DFT results

Q: What does r2SCAN+D3(BJ) give for PtSnS2Se2 (space group P3m1, No. 156) (+2.4% axial strain along [1-100] at fixed cross-section)?
A: The energy relative to the unstrained cell is 5.741 meV/atom and the uniaxial stress, positive in tension is 3.414 GPa.

Task: estimate the PBE result for SiGe (space group Pmma, No. 51) (uniaxial [001] strain of +2.4%).
Answer: energy relative to the unstrained cell 4.067 meV/atom and uniaxial stress, positive in tension 2.568 GPa

Task: estimate the PBE result for ZnCdO2 (space group P3m1, No. 156) ((0001) biaxial strain, ε∥ = +1.5%, ε⊥ = 0).
Answer: energy relative to the unstrained cell 3.946 meV/atom and mean in-plane stress, positive in tension 3.021 GPa

Q: What does r2SCAN+rVV10 give for Li6SiWTe8 (space group P-42m) (+0.8% biaxial strain in the (001) plane)?
A: The energy relative to the unstrained cell is 0.264 meV/atom and the mean in-plane stress, positive in tension is 0.147 GPa.

Q: What does SevenNet-l3i5 (machine-learned potential) give for Ca6SnGeO2 (space group P4/mmm) (+1.2% biaxial strain in the (001) plane)?
A: The energy relative to the unstrained cell is 2.054 meV/atom and the mean in-plane stress, positive in tension is 1.221 GPa.

Task: estimate the SevenNet-0 (machine-learned potential) result for Ta2AsP (space group P-6m2, No. 187) (uniaxial [11-20] strain of +1%).
Answer: energy relative to the unstrained cell 0.743 meV/atom and uniaxial stress, positive in tension 1.419 GPa

Task: estimate the PET-OMat-S (machine-learned potential) result for Sn2InAg (space group P-6m2, No. 187) (-3% axial strain along [11-20] at fixed cross-section).
Answer: energy relative to the unstrained cell 4.054 meV/atom and uniaxial stress, positive in tension -1.648 GPa

Task: estimate the PET-MAD-S 1.6+D3(BJ) (machine-learned potential) result for InTe (space group P6_3/mmc, No. 194) (under biaxial strain of -1.2% in the (0001) plane).
Answer: energy relative to the unstrained cell 2.240 meV/atom and mean in-plane stress, positive in tension -0.863 GPa

Q: What does PBEsol give for Ti2LaKO6 (space group Amm2, No. 38) (+2% axial strain along [100] at fixed cross-section)?
A: The energy relative to the unstrained cell is 4.512 meV/atom and the uniaxial stress, positive in tension is 6.308 GPa.

Q: What does rigid-ion Morse (force field) give for Al2O3 (space group R3m, No. 160) (under biaxial strain of -1% in the (0001) plane)?
A: The energy relative to the unstrained cell is 3.092 meV/atom and the mean in-plane stress, positive in tension is -5.740 GPa.

Task: estimate the PET-OMat-S+D3(BJ) (machine-learned potential) result for Mo3WS6Se2 (space group Pm, No. 6) (uniaxial [010] strain of -0.5%).
Answer: energy relative to the unstrained cell 0.258 meV/atom and uniaxial stress, positive in tension -0.945 GPa

Q: What does optB86b-vdW give for WS2 (space group P6_3/mmc, No. 194) (under biaxial strain of +2.4% in the (0001) plane)?
A: The energy relative to the unstrained cell is 17.80 meV/atom and the mean in-plane stress, positive in tension is 6.495 GPa.